crystal  case  method  quadrupole coupling constant CQ(²⁷Al) [MHz]  site spin magnetisation (Voronoi-cell integration) [electrons]
corundum (Al2O3)  Fe-for-Al substitution, charge 0, spin 5/2, about C3 symmetry, nucleus: Al with 6 O at 1.85 to 1.97 Å, 3.56 Å from the atom with the most spin, mean of 3 alike  DD-PBE0 on HSE06 geometries  2.21  0.002